Computed values

## gas-phase reaction Rh(C₂H₄)(CO)⁻ → Rh(CO)⁻ + C₂H₄
ωB97M-V//ωB97X-D3(BJ) results
remark: not checked against measurements; unsure, as CCSD(T) disagrees
ΔE of dissociation at 0 K: 1.74 eV

## the gas-phase dissociation Mo(C2H4)(CO)3⁺ → Mo(C2H4)(CO)2⁺ + CO
ωB97M-V//ωB97X-D3(BJ) results
remark: not checked against measurements; far from the other functionals; a ground state's spin is unsure
ΔE of dissociation at 0 K: 1.49 eV

## gas-phase dissociation ScCl2(NEtMe)⁺ (rearranged) → ScCl(NEtMe) + Cl⁺
ωB97M-V//ωB97X-D3(BJ) results
remark: not checked against measurements
ΔE of dissociation at 0 K: 10.37 eV

## gas-phase dissociation ScCl2(OMe)⁺ → ScCl(OMe)⁺ + Cl
ωB97M-V//ωB97X-D3(BJ) results
remark: not checked against measurements
ΔE of dissociation at 0 K: 1.51 eV

## gas-phase dissociation CH2tBu⁻ → CH3C(CH)(CH3)2 + H⁻, parent molecule: neopentyl radical
ωB97M-V//ωB97X-D3(BJ) results
remark: not checked against measurements; a ground state's spin is unsure
ΔE of dissociation at 0 K: 3.98 eV

## dissociation of LaS⁻ into La⁻ and S in the gas phase
ωB97M-V//ωB97X-D3(BJ) results
remark: not checked against measurements; an atom's spin-orbit lowering may be too small
ΔE of dissociation at 0 K: 6.76 eV

## the gas-phase dissociation Ru(OAc)⁻ → Ru + OAc⁻
ωB97M-V//ωB97X-D3(BJ) results
remark: not checked against measurements; an atom's spin-orbit lowering may be too small
ΔE of dissociation at 0 K: 1.54 eV

## gas-phase dissociation InMeBr⁺ → InBr⁺ + CH3
ωB97M-V//ωB97X-D3(BJ) results
remark: not checked against measurements
ΔE of dissociation at 0 K: 3.03 eV

## reaction NbO₂F⁺(g) → NbO₂(g) + F⁺(g)
ωB97M-V//ωB97X-D3(BJ) results
remark: not checked against measurements
ΔE of dissociation at 0 K: 12.85 eV

## gas-phase dissociation AlCl3(SMe2)⁺ (in loosely held pieces) → AlCl2(SMe2) + Cl⁺
ωB97M-V//ωB97X-D3(BJ) results
remark: not checked against measurements
ΔE of dissociation at 0 K: 8.89 eV

## gas-phase dissociation IrCp(cod)⁺ → Ir(cod)⁺ + Cp, cod: 1,5-cyclooctadiene
ωB97M-V//ωB97X-D3(BJ) results
remark: not checked against measurements
ΔE of dissociation at 0 K: 4.22 eV

## ZrOF₂⁻(g) → ZrOF⁻(g) + F(g)
ωB97M-V//ωB97X-D3(BJ) results
remark: not checked against measurements
ΔE of dissociation at 0 K: 6.63 eV

## gas-phase dissociation SiMe2(NMe2)⁺ → SiMe(NMe2) + CH3⁺
ωB97M-V//ωB97X-D3(BJ) results
remark: not checked against measurements
ΔE of dissociation at 0 K: 6.37 eV

## gas-phase reaction CuF(NH₂)⁻ → CuF⁻ + NH₂
ωB97M-V//ωB97X-D3(BJ) results
remark: not checked against measurements; the double hybrid and the other functionals disagree
ΔE of dissociation at 0 K: 3.75 eV

## gas-phase dissociation GeH2⁺ (in loosely held pieces) → GeH⁺ + H
ωB97M-V//ωB97X-D3(BJ) results
remark: not checked against measurements
ΔE of dissociation at 0 K: 1.84 eV

## the gas-phase dissociation RuCl(OH)⁺ → Ru(OH)⁺ + Cl
ωB97M-V//ωB97X-D3(BJ) results
remark: not checked against measurements
ΔE of dissociation at 0 K: 2.62 eV

## gas-phase dissociation CHF=CH⁻ → C2HF + H⁻, parent molecule: 2-fluorovinyl radical
ωB97M-V//ωB97X-D3(BJ) results
remark: not checked against measurements
ΔE of dissociation at 0 K: 2.86 eV

## reaction AlH₃(PH₃)⁺(g) → AlH₂(PH₃)(g) + H⁺(g)
ωB97M-V//ωB97X-D3(BJ) results
remark: not checked against measurements
ΔE of dissociation at 0 K: 8.03 eV

## gas-phase dissociation Ta(SiCl3)Cl4⁺ (rearranged) → TaCl4 + SiCl3⁺
ωB97M-V//ωB97X-D3(BJ) results
remark: not checked against measurements
ΔE of dissociation at 0 K: 1.55 eV

## loss of Cl⁻ from gaseous RuF₃Cl⁻ to give RuF₃
ωB97M-V//ωB97X-D3(BJ) results
remark: not checked against measurements
ΔE of dissociation at 0 K: 3.29 eV

## POBr₃⁻(g) → POBr₂⁻(g) + Br(g)
ωB97M-V//ωB97X-D3(BJ) results
remark: not checked against measurements
ΔE of dissociation at 0 K: 1.18 eV

## the gas-phase dissociation TaF5(thf)⁻ → TaF4(thf)⁻ (as loosely held pieces) + F, thf: tetrahydrofuran
ωB97M-V//ωB97X-D3(BJ) results
remark: not checked against measurements
ΔE of dissociation at 0 K: 5.45 eV

## IrBr(CO)⁻(g) → Ir(CO)⁻(g) + Br(g)
ωB97M-V//ωB97X-D3(BJ) results
remark: not checked against measurements; unsure, as CCSD(T) disagrees
ΔE of dissociation at 0 K: 5.19 eV

## gas-phase dissociation BMe3(PH3)⁺ → BMe2(PH3) + CH3⁺
ωB97M-V//ωB97X-D3(BJ) results
remark: not checked against measurements
ΔE of dissociation at 0 K: 4.62 eV

## gas-phase dissociation PH2Et⁺ → PH2⁺ + C2H5
ωB97M-V//ωB97X-D3(BJ) results
remark: not checked against measurements
ΔE of dissociation at 0 K: 3.82 eV

## gas-phase dissociation SeMeCl⁺ → SeCl + CH3⁺
ωB97M-V//ωB97X-D3(BJ) results
remark: not checked against measurements
ΔE of dissociation at 0 K: 3.56 eV

## gas-phase dissociation TaF5(C2H4)⁺ (in loosely held pieces) → TaF5⁺ + C2H4
ωB97M-V//ωB97X-D3(BJ) results
remark: not checked against measurements; DFT may falsely share the charge between the ion's pieces
ΔE of dissociation at 0 K: 3.65 eV

## gas-phase dissociation (SiMe2OMe)2O⁺ (rearranged) → CH3Si(O)(CH3)OSi(CH3)2OCH3 + CH3⁺, parent molecule: 1,3-dimethoxytetramethyldisiloxane
ωB97M-V//ωB97X-D3(BJ) results
remark: not checked against measurements
ΔE of dissociation at 0 K: 5.18 eV

## gas-phase dissociation Hf(OiPr)3⁺ → Hf(OiPr)2 + OiPr⁺ (rearranged)
ωB97M-V//ωB97X-D3(BJ) results
remark: not checked against measurements
ΔE of dissociation at 0 K: 4.73 eV

## reaction BCl₂(NCO)⁺(g) → BCl(NCO)(g) + Cl⁺(g)
ωB97M-V//ωB97X-D3(BJ) results
remark: not checked against measurements
ΔE of dissociation at 0 K: 6.94 eV

## the gas-phase dissociation PCl2(SMe)⁻ → PCl2⁻ + SMe
ωB97M-V//ωB97X-D3(BJ) results
remark: not checked against measurements
ΔE of dissociation at 0 K: 2.16 eV

## gas-phase dissociation Te(OMe)⁻ → Te + OCH3⁻
ωB97M-V//ωB97X-D3(BJ) results
remark: not checked against measurements
ΔE of dissociation at 0 K: 2.47 eV